## Rh(acac)(cod) adsorbed on Rh(211) precovered with 11.2 B per nm², 1.78 nm² cell, acac: acetylacetonate, cod: 1,5-cyclooctadiene
rev-vdW-DF2 results
remark: the surface itself rearranges
longest C-O bond length in the adsorbate: 1.49 Å
longest Rh-C bond length in the adsorbate: 2.13 Å

## Cu(P(CH3)3)(acac) adsorbed on Al-terminated θ-CuAl2(001) precovered with 8.2 O per nm², 1.83 nm² cell, acac: acetylacetonate
rev-vdW-DF2 results
remark: the surface itself rearranges; the layer rearranges into a lower form than its reference; it may split as it lands; the search may have missed a lower arrangement of the layer
longest C-O bond length in the adsorbate: 1.45 Å
d(Cu–P) in the adsorbate: 2.23 Å
d(C–P) in the adsorbate: 1.83 Å

## MoCp(CO)2(NO) adsorbed on Mo(110) precovered with 4.6 O per nm², 1.75 nm² surface supercell
rev-vdW-DF2 results
longest C-O bond length in the adsorbate: 1.36 Å
d(Mo–N) in the adsorbate: 2.00 Å
d(N–O) in the adsorbate: 1.46 Å